1. rhombohedral sodium metaniobate (space group R3c), (11-20) slab, 8.2 Å film: DFT (PBE) (remark: doubtful: it includes the strain energy of another functional's geometry) E_surf 0.97 J/m²
2. PbCdSSe (space group R3m), (11-20) surface, 10.6 Å film: DFT (PBE) E_surf 0.25 J/m²
3. Ti3Al (space group P63/mmc), (0001) surface, 6.9 Å film: DFT (LDA) (remark: doubtful: it includes the strain energy of another functional's geometry) E_surf 2.30 J/m²
4. ordered AlP0.2As0.6Sb0.2 (space group Cm), (0 1 0) slab, 4.1 Å film: DFT (LDA) (remark: doubtful: it includes the strain energy of another functional's geometry) E_surf 0.73 J/m²
5. dicalcium nitride hydride (Ca2NH) (space group P-3m1), (11-20) slab, 7.0 Å film: MACE-MPA-0 (machine-learned potential) E_surf 0.92 J/m²
6. Hf2ZrC3 (space group Immm), (0 0 1) slab, 14.9 Å film: DFT (PBE) E_surf 3.57 J/m²
7. WIrO4 (space group Cmmm), (010) surface, 10.0 Å film: DFT (r2SCAN) (remark: doubtful: it includes the strain energy of another functional's geometry) E_surf 1.10 J/m²
8. ordered Sn0.5Si0.5O2 (space group P-421m), (1 0 0) slab, 4.5 Å film: rigid-ion Morse (force field) E_surf 1.30 J/m²
9. L12-ordered Fe3Pt, (1 1 1) slab, 6.4 Å film: DFT (PBEsol) E_surf 2.26 J/m²
10. Al3SbAs2 (space group P3m1), (11-20) slab, 6.3 Å film: PET-MAD-S 1.6 (machine-learned potential) E_surf 0.75 J/m²
11. ordered Hf0.5Zr0.5C (space group R-3m), (11-20) slab, 8.3 Å film: PET-OMat-S (machine-learned potential) E_surf 3.21 J/m²
12. Na3AsSe4 (space group P-421c), (1 0 0) slab, 18.6 Å film: DFT (LDA) (remark: doubtful: it includes the strain energy of another functional's geometry) E_surf 0.39 J/m²